DFT results

1. RbHo2Cu3S5 (Cmcm, orthorhombic): r2SCAN me* (DOS) 0.91 m_e, effective conduction band density of states (300 K) 2.2e+19 per cm³, energy separation to the next conduction band 0.00 eV, hole eff. mass 1.3 m_e, hole DOS mass mdh 1.5 m_e, Nv at 300 K 4.7e+19 per cm³
2. Ca5Po4Se (Immm, orthorhombic): r2SCAN+rVV10 me* (DOS) 0.97 m_e, effective conduction band density of states (300 K) 2.4e+19 per cm³, energy separation to the next conduction band 0.09 eV, hole eff. mass 0.38 m_e, hole DOS mass mdh 0.44 m_e, Nv at 300 K 7.2e+18 per cm³
3. IrP3O9 (P-1, triclinic): r2SCAN me* (DOS) 3.0 m_e, effective conduction band density of states (300 K) 1.3e+20 per cm³, energy separation to the next conduction band 0.11 eV, hole eff. mass 4.8 m_e, hole DOS mass mdh 12 m_e, Nv at 300 K 1e+21 per cm³
4. CaAl2SiO6 (C2/c): r2SCAN me* (DOS) 0.48 m_e, effective conduction band density of states (300 K) 8.4e+18 per cm³, energy separation to the next conduction band 2.22 eV, hole eff. mass 3.5 m_e, hole DOS mass mdh 3.7 m_e, Nv at 300 K 1.8e+20 per cm³
5. SrSnO3 (strontium stannate) (P4/mbm, tetragonal): r2SCAN me* (DOS) 0.29 m_e, effective conduction band density of states (300 K) 3.9e+18 per cm³, energy separation to the next conduction band 3.49 eV, hole eff. mass 1.7 m_e, hole DOS mass mdh 3.2 m_e, Nv at 300 K 1.4e+20 per cm³
6. K2S (potassium sulfide) (P6_3/mmc, hexagonal): r2SCAN+rVV10 me* (DOS) 0.33 m_e, effective conduction band density of states (300 K) 4.8e+18 per cm³, energy separation to the next conduction band 1.65 eV, hole eff. mass 0.90 m_e, hole DOS mass mdh 1.0 m_e, Nv at 300 K 2.6e+19 per cm³
7. BaNpTaO6 (P-31c, trigonal): r2SCAN me* (DOS) 11 m_e, effective conduction band density of states (300 K) 8.7e+20 per cm³, separation between the lowest conduction band and the next one of the same spin 0.00 eV, energy of the opposite-spin conduction band minimum above the CBM 0.60 eV, hole eff. mass 10 m_e, hole DOS mass mdh 4.9 m_e
8. BaTm2CoO5 (Pnma, orthorhombic): r2SCAN+U me* (DOS) 5.4 m_e, effective conduction band density of states (300 K) 3.2e+20 per cm³, separation between the lowest conduction band and the next one of the same spin 0.00 eV, hole eff. mass 42 m_e, hole DOS mass mdh 20 m_e, Nv at 300 K 2.2e+21 per cm³
9. RbAuF6 (R-3, rhombohedral): r2SCAN me* (DOS) 25 m_e, effective conduction band density of states (300 K) 3.1e+21 per cm³, energy separation to the next conduction band 0.00 eV, hole eff. mass 6.0 m_e, hole DOS mass mdh 12 m_e, Nv at 300 K 1e+21 per cm³
10. CsAuPSeS2 (C2/m): r2SCAN+rVV10 me* (DOS) 0.64 m_e, effective conduction band density of states (300 K) 1.3e+19 per cm³, energy separation to the next conduction band 0.45 eV, hole eff. mass 1.2 m_e, hole DOS mass mdh 1.3 m_e, Nv at 300 K 3.5e+19 per cm³
11. CsAtF2 (R-3m, rhombohedral): r2SCAN me* (DOS) 0.92 m_e, effective conduction band density of states (300 K) 2.2e+19 per cm³, energy separation to the next conduction band 2.46 eV, hole eff. mass 3.1 m_e, hole DOS mass mdh 6.2 m_e, Nv at 300 K 3.8e+20 per cm³
12. TlCa2MnCl8 (P2/m, monoclinic): r2SCAN+U+rVV10 me* (DOS) 5.0 m_e, effective conduction band density of states (300 K) 2.8e+20 per cm³, separation between the lowest conduction band and the next one of the same spin 3.63 eV, hole eff. mass 1.6 m_e, hole DOS mass mdh 2.4 m_e, Nv at 300 K 9.3e+19 per cm³